MgSnCl6 [P312] by DFT-r2SCAN → electron band mass 0.42 m_0
Cs3KRb2O6 [Imm2], (001) in-plane biaxial strain of -1.2% by DFT-PBEsol → electron band mass 0.60 m_0
LiCa2AgCl6 [R3], +2% biaxial strain in the (0001) plane, other dimensions held by optPBE-vdW → electron band mass 0.55 m_0
KTlO [C2/m], -2.4% [010] uniaxial strain by TASK → electron band mass 0.51 m_0
In2TiBr2I4 [C2/m] by DFT-r2SCAN → electron band mass 1.44 m_0
dreyerite (BVO), (100) in-plane biaxial strain of +1.6% by DFT-PBEsol (remark: doubtful) → electron band mass 1.21 m_0
wurtzite AlN [P63mc], +1.5% shear strain between [1-100] and [11-20] by DFT-r2SCAN → electron band mass 0.31 m_0
C6H6N2O2Te [P-1], at a pressure of 0.5 GPa by r2SCAN+D4+SOC → electron band mass 2.08 m_0
C11H20N2O3 [P1] by optPBE-vdW (remark: doubtful) → electron band mass 6.39 m_0
TeSe3O [P1], +4.5% [010] uniaxial strain, lateral dimensions fixed by mTASK (remark: doubtful) → electron band mass 0.64 m_0
Cd3BeTe4 [R3m] by DFT-r2SCAN → electron band mass 0.12 m_0
PbCd3Te4 [R3m] by SCAN+rVV10 → electron band mass 0.17 m_0
C7H5Br2NO2 [P-1] by rVV10 (remark: doubtful) → electron band mass 5.51 m_0
C10H6N4O4 [Fmmm] by DFT-r2SCAN (remark: doubtful) → electron band mass 1.49 m_0
ThSnTe3 [P2_1/m] by MS1 → electron band mass 1.04 m_0
Mg6GeO8 [Fm-3m], (001) in-plane biaxial strain of -0.8% by r2SCAN+rVV10 → electron band mass 0.37 m_0
RbKPb2As2 [P3m1] by DFT-HSE06 → electron band mass 0.23 m_0
InAl4P4Sb [R3m], (0001) in-plane biaxial strain of +3% by DFT-HSE06 → electron band mass 0.37 m_0
MgHgZnS3 [Imm2] by DFT (LDA) → electron band mass 0.15 m_0
CsKNa2Mg4P4 [I4mm] by mBJ → electron band mass 0.37 m_0
B7As3Sb4 [R3] by GLLB-SC → electron band mass 0.30 m_0
Y4Ag4Se3STe4 [Pm], +5.4% [001]/[010] shear strain by DFT-r2SCAN → electron band mass 0.56 m_0
Rb2NaP [P6_3/mmc] by DFT-HSE06 → electron band mass 0.16 m_0
CN6O [Pnma], (001) in-plane biaxial strain of +2.25% by r2SCAN+D3(BJ) (remark: doubtful) → electron band mass 3.18 m_0